Calculated properties

[PBEsol] Sc4AgCu [#123]: density of states within about 0.2 eV of the Fermi level = 1.387 states/eV per atom, spin polarisation near the Fermi level = 22.57 %, shear modulus (Hill average) = 32.24 GPa, Young's modulus (Hill average) = 84.40 GPa, elastic constant C11 = 111.3 GPa, elastic constant C12 = 47.00 GPa
[HSE06+D3(BJ)] W3MoS2Se4Te2 [#156], Br-on-Se substitution (site 3 of 4), 1 in every 12 substituted: calculated gap between filled and empty levels = 0.000 eV, largest spin moment on one atom = 0.270 μB
[HISS] BaRh2GeP, slab cut parallel to the (100) plane, ~8 Å thick, outermost Rh replaced by Ru: calculated band gap = 0.00 eV
[PBEsol] ScZrBi [#139], Hf-on-Zr substitution, 1 in every 10 substituted: substitution energy = 0.32 eV
[LDA] VPd [P4/nmm], (001) surface, 5.9 Å film (remark: doubtful): density of states within about 0.2 eV of the Fermi level = 1.418 states/eV per atom
[vdW-DF2] Zr3GeO [Cmcm], (110) surface, 6.7 Å film (remark: doubtful: it includes the strain energy of another functional's geometry): surface energy = 1.43 J/m2
[r2SCAN0] In4PAsSb2 [#156]: calculated widest gap near the Fermi level = 0.315 eV, calculated gap between filled and empty levels = 0.315 eV
[optB88-vdW] ScRhCoIn [#216], Ga-on-In substitution, 1 in every 8 substituted: density of states within about 0.4 eV of the Fermi level = 0.479 states/eV per atom
[PET-MAD-S 1.6 (machine-learned potential)] V2ZnN [#194]: lowest optical phonon at the zone centre (negative if imaginary) = 86.52 cm⁻¹
[PET-OMAD-S (machine-learned potential)] Ba3Ca [#123]: volume = 53.3 Å³/atom
[HSEsol] CoPtNi3 [#160], (11-20) slab, 5.1 Å thick: net magnetic moment = 1.08 μB/atom
[HISS] HgPtCl6 [#12]: mean electron effective mass = 1.23 m_e
[r2SCAN+rVV10] Ag15In4Sn [P4/mmm], neutral In vacancy (site 2 of 2), 40-atom cell: density of states within about 0.4 eV of the Fermi level = 0.290 states/eV per atom
[HSE06+D3(BJ)] InGa3Se4 [#44], Cl-on-Se substitution (site 3 of 4), 1 in every 16 substituted: calculated widest gap near the Fermi level = 0.780 eV, calculated gap between filled and empty levels = 0.000 eV
[HSE06] AgCu5 [#38], (010) slab, 3.9 Å thick: calculated band gap = 0.00 eV
[PBEsol+D3(BJ)] paramelaconite (Cu4O3), Ge-on-O substitution (site 2 of 2), Ge doping level: 16.7%: density of states within about 0.4 eV of the Fermi level = 0.389 states/eV per atom, net spin moment of the cell = 0.002 μB, largest spin moment on one atom = 0.005 μB
[r2SCAN+D3(BJ)-ATM] Ti4N [Cmmm]: density of states within about 0.4 eV of the Fermi level = 0.744 states/eV per atom
[r²SCAN] Sc3RuRh2Ga3 [#189], neutral Sc vacancy, periodic cell with 27 atoms: density of states within about 0.4 eV of the Fermi level = 0.627 states/eV per atom
[N12-SX] NaAcTe2 [#166], (11-20) slab, 4.7 Å thick (remark: doubtful: it includes the strain energy of another functional's geometry): surface energy = 0.44 J/m2
[PBEsol] Ta2IrB2 [#127]: density of states within about 0.4 eV of the Fermi level = 0.480 states/eV per atom
[HSE06] TiAu4Zn3 [#123], neutral Au antisite on the Ti site, periodic cell with 32 atoms: density of states within about 0.4 eV of the Fermi level = 0.368 states/eV per atom
[PBEsol] LiPbBr3 [#11], Zn-on-Li substitution, 1 in every 6 substituted (remark: doubtful: it relaxed to a cell whose proportions differ from the given one's by over 8%): substitution energy = 3.21 eV
[r²SCAN] SrFeCr2O8 [#164]: lattice constant a = 5.405 Å, lattice constant c = 6.754 Å
[PBEsol] LiLa2NbO6 [#14] (remark: doubtful): hole mass (harmonic mean over directions) = 2.356 m_e
[r²SCAN] PuTe2 [#129], neutral Te vacancy (5-fold site), in the tellurium-rich limit, using a cell of 24 atoms: formation energy = 2.83 eV
[HSE06] LuO2 [#12], Ti-on-Lu substitution, 1 in every 8 substituted: calculated widest gap near the Fermi level = 1.471 eV, calculated gap between filled and empty levels = 0.000 eV, net spin moment of the cell = 1 μB, largest spin moment on one atom = 0.255 μB
[r2SCAN+rVV10] Ca2Pd6Sb [#12], (100) slab, 19.0 Å thick: work function = 3.92 eV
[HSE06] Zn3S2Se [#36]: calculated smallest direct gap = 2.852 eV
[HSE06] NbCr2Se6 [C2/m]: density of states within about 0.2 eV of the Fermi level = 0.228 states/eV per atom, spin polarisation near the Fermi level = 22.30 %, largest spin moment on one atom = 3.034 μB
[r²SCAN] TaRuRh2 [P4/mmm], neutral Rh-on-Ta antisite, 32-atom cell: density of states within about 0.4 eV of the Fermi level = 0.814 states/eV per atom
[LDA] Ba2VN3 [#63], neutral N vacancy (5-fold site), periodic cell with 36 atoms: calculated widest gap near the Fermi level = 0.759 eV, calculated gap between filled and empty levels = 0.000 eV
[AM05] FeCoPd2AsP [#24]: density of states within about 0.4 eV of the Fermi level = 0.743 states/eV per atom